First-principles data

Calculations on the OH⁺ + GaO + 2e⁻ fragmentation channel of gas-phase GaO(OH) under electron impact with PBE0-D3(BJ)//ωB97X-D3(BJ) (remark: not checked against measurements) yield a reaction threshold energy from thermochemistry at 0 K of 16.55 eV. With PBE0-D3(BJ)//ωB97X-D3(BJ), we obtain for the gas-phase dissociative electron attachment e⁻ + Mg(NH2)(OiPr) → Mg(NH2)⁻ + OiPr (remark: not checked against measurements) a reaction threshold energy from thermochemistry at 0 K of 2.89 eV. With r2SCAN-D4//ωB97X-D3(BJ), we obtain for the gas-phase dissociative ionization e⁻ + Cu(NMe2) → Cu⁺ + NMe2 + 2 e⁻ (remark: not checked against measurements) a reaction threshold energy from thermochemistry at 0 K of 10.17 eV. Calculations on the gas-phase dissociative electron attachment e⁻ + ZnEt(OSiH3) → ZnEt⁻ + SiH3O with B2GP-PLYP-D3(BJ)//ωB97X-D3(BJ) (remark: not checked against measurements) yield a reaction threshold energy from thermochemistry at 0 K of 3.97 eV. With B2GP-PLYP-D3(BJ)//ωB97X-D3(BJ), we obtain for the Ir(CO)3 + I⁻ channel of DEA to gaseous IrI(CO)3 (remark: not checked against measurements) a reaction threshold energy from thermochemistry at 0 K of 0.18 eV. Calculations on the gas-phase dissociative ionization e⁻ + GaMe2(dmae) → GaMe2 + dmae⁺ (rearranged) + 2 e⁻ (dmae: 2-dimethylaminoethoxo) with r2SCAN-D4//ωB97X-D3(BJ) (remark: not checked against measurements) yield a reaction threshold energy from thermochemistry at 0 K of 9.56 eV. With CCSD(T)//ωB97X-D3(BJ), we obtain for the gas-phase ion-pair formation e⁻ + dmp → (CH3)2NCH2CH2CH⁺ (rearranged) + H⁻ + e⁻ (parent molecule: 3-dimethylaminopropyl radical) (remark: not checked against measurements) a reaction threshold energy from thermochemistry at 0 K of 8.40 eV. With PBE0-D3(BJ)//ωB97X-D3(BJ), we obtain for the gas-phase ion-pair formation e⁻ + BMeBr → BBr⁻ + CH3⁺ + e⁻ (remark: not checked against measurements) a reaction threshold energy from thermochemistry at 0 K of 12.74 eV. With B2GP-PLYP-D3(BJ)//ωB97X-D3(BJ), we obtain for the OH⁺ + IrCl2 + 2e⁻ fragmentation channel of gas-phase IrCl2(OH) under electron impact (remark: not checked against measurements; a ground state's spin is unsure) a reaction threshold energy from thermochemistry at 0 K of 15.62 eV. Calculations on loss of neutral SiH3 on electron ionization of gas-phase Ge(SiH3) to leave Ge⁺ and 2 free electrons with ωB97M-V//ωB97X-D3(BJ) (remark: not checked against measurements) yield a reaction threshold energy from thermochemistry at 0 K of 10.02 eV. Calculations on the gas-phase dissociative ionization e⁻ + ZnEt(OSiH3) → ZnEt + SiH3O⁺ (rearranged) + 2 e⁻ with CCSD(T)//ωB97X-D3(BJ) (remark: not checked against measurements) yield a reaction threshold energy from thermochemistry at 0 K of 10.98 eV. With PBE0-D3(BJ)//ωB97X-D3(BJ), we obtain for the gas-phase dissociative electron attachment e⁻ + AlMe2(CH2SiMe3) → AlMe2⁻ + CH2SiMe3 (remark: not checked against measurements) a reaction threshold energy from thermochemistry at 0 K of 2.69 eV.